{"formula": "RbBrCl2", "sg": "R-3m", "case": "neutral Cl vacancy, 48-atom cell", "xc": "PBEsol", "calculated electronic gap between occupied and empty levels [eV]": 0.811}
{"formula": "In6AlAs4Sb3", "sg": "R3m", "case": "neutral As vacancy (site 1 of 4), 42-atom cell", "xc": "HSE06", "calculated electronic gap between occupied and empty levels [eV]": 0.000}
{"formula": "MgV₂O₅", "sg": "Cmcm, #63", "case": "Cd substituting for vanadium, 12.5% Cd", "xc": "DD-RSH-CAM", "calculated electronic gap between occupied and empty levels [eV]": 3.762, "total spin magnetic moment of the cell [Bohr magnetons]": 5, "largest single-site spin moment (m_max) [Bohr magnetons]": 0.825}
{"formula": "Hg₂Zn₃Se₂Te₃", "sg": "Cm, #8", "case": "neutral Hg-on-Zn antisite (site 3 of 3), 30-atom cell", "xc": "r2SCAN", "calculated electronic gap between occupied and empty levels [eV]": 0.198, "calculated width of the largest electronic gap close to EF [eV]": 0.200}
{"formula": "GeSi₃", "sg": "Pmm2, #25", "case": "As substituting for Ge, 1 in 8", "xc": "PBEsol", "calculated electronic gap between occupied and empty levels [eV]": 0.000}
{"formula": "Ga4Al2N3P3", "sg": "R3", "case": "neutral N-on-P antisite (site 3 of 3), 24-atom cell", "xc": "TASK", "calculated electronic gap between occupied and empty levels [eV]": 0.000}
{"formula": "MgV2P2O10", "sg": "C2/m", "case": "neutral P interstitial, 30-atom cell", "xc": "r2SCAN0", "calculated electronic gap between occupied and empty levels [eV]": 0.000, "total spin magnetic moment of the cell [Bohr magnetons]": 7, "largest single-site spin moment (m_max) [Bohr magnetons]": 2.296}
{"formula": "HfPtSi", "sg": "Pnma, #62", "case": "Zn substituting for Pt, 1 in 8", "xc": "HSE06", "calculated electronic gap between occupied and empty levels [eV]": 0.000}
{"formula": "Sn₃Ge₃Si₂", "sg": "Pmm2, #25", "case": "As substituting for Si (next to 2 Ge and 2 Sn), 1 in 8", "xc": "HSE06", "calculated electronic gap between occupied and empty levels [eV]": 0.000}
{"formula": "Ta₂Nb₃V₂N₇", "sg": "P3m1, #156", "case": "P substituting for N (site 1 of 7), 14.3% P", "xc": "vdW-DF-C09", "calculated electronic gap between occupied and empty levels [eV]": 0.000}
{"formula": "Ag8SeTe3", "sg": "P1", "case": "Br substituting for Te (site 1 of 3), 1 in 6", "xc": "BLYP", "calculated electronic gap between occupied and empty levels [eV]": 0.000}
{"formula": "nevskite (BiSe)", "case": "Cd substituting for Bi (site 2 of 3), 1 in 18", "xc": "r2SCAN+D4", "calculated electronic gap between occupied and empty levels [eV]": 0.000}
{"formula": "RbK2LaBr6", "sg": "R3", "case": "neutral La vacancy, 40-atom cell", "xc": "RS-DDH", "calculated electronic gap between occupied and empty levels [eV]": 3.748, "total spin magnetic moment of the cell [Bohr magnetons]": 3, "largest single-site spin moment (m_max) [Bohr magnetons]": 0.456}
{"formula": "Ag₃AsS₄", "sg": "Pmn2₁, #31", "case": "Ta substituting for Ag (site 2 of 2), 1 in 12", "xc": "HISS", "calculated electronic gap between occupied and empty levels [eV]": 0.919}
{"formula": "Sr5Sn3", "sg": "Fmmm", "xc": "LDA", "calculated electronic gap between occupied and empty levels [eV]": 0.000}
{"formula": "Rb₂MnF₅", "sg": "P4/mmm, #123", "case": "Pb substituting for Mn, 1 in 4", "xc": "HSE06", "calculated electronic gap between occupied and empty levels [eV]": 2.078, "total spin magnetic moment of the cell [Bohr magnetons]": 3, "largest single-site spin moment (m_max) [Bohr magnetons]": 3.467}